* In-Ga-Zn oxide (amorphous, 1:3:2 metal atomic ratio), Zn atom (neighbours O at 1.93, 1.94, 1.97 and 2.03 Å; nearest metal Ga at 2.83 Å; 3.93 Å from the defect) at interstitial H (charge +1; as a hydroxyl; nearest metals Ga at 2.4 Å, In at 2.5 Å, In at 2.5 Å, Zn at 2.7 Å and Ga at 2.9 Å): HSE06 ΔSCF on r2SCAN geometries (remark: not checked against measurements; a learned potential made the glass; without the cell's charged background, about 0.2 eV higher per unit of positive charge) Zn 2p BE shift vs. mean Zn BE of the defect-free film 0.05 eV
* amorphous In-Zn-O with In:Zn = 1:2, Zn atom (neighbours O at 1.88, 1.98 and 2.08 Å; H at 1.60 Å; nearest metal Zn at 2.58 Å; 1.6 Å from the defect) at interstitial H (charge -1; as H on metal; nearest metals Zn at 1.6 Å, Zn at 1.7 Å, Zn at 3.2 Å, Zn at 3.2 Å and Zn at 3.2 Å): r2SCAN ΔSCF (remark: not checked against measurements; a learned potential made the glass; usually not the lowest form at this charge; without the cell's charged background, about 0.2 eV higher per unit of positive charge) Zn 2p BE shift vs. mean Zn BE of the defect-free film 0.18 eV
* amorphous In-Ga-Zn oxide (In:Ga:Zn = 2:1:2), Zn atom (neighbours O at 1.94, 1.98, 2.04 and 2.18 Å; nearest metal In at 3.04 Å; 2.11 Å from the defect) at an O vacancy (charge +2; the missing O was bonded to 2 In, 1 Ga and 1 Zn; nearest metals Ga at 1.6 Å, Zn at 2.1 Å, In at 2.6 Å, In at 2.8 Å and Zn at 3.4 Å): LAK ΔSCF on r2SCAN geometries (remark: not checked against measurements; a learned potential made the glass; without the cell's charged background, about 0.2 eV higher per unit of positive charge) Zn 2p BE shift vs. mean Zn BE of the defect-free film 0.40 eV
* In-Ga-Zn oxide (amorphous, 1:4:1 metal atomic ratio), Zn atom (neighbours O at 1.88, 1.93, 2.04 and 2.09 Å; nearest metal Ga at 2.93 Å; 2.67 Å from the defect) at an O vacancy (charge +2; the missing O was bonded to 2 Ga and 1 Zn; nearest metals Ga at 2.0 Å, Ga at 2.3 Å, Ga at 2.6 Å, Zn at 2.7 Å and In at 3.4 Å): HSE06 ΔSCF on r2SCAN geometries (remark: not checked against measurements; a learned potential made the glass; includes a lasting rearrangement of the glass; without the cell's charged background, about 0.2 eV higher per unit of positive charge) Zn 2p BE shift vs. mean Zn BE of the defect-free film 0.22 eV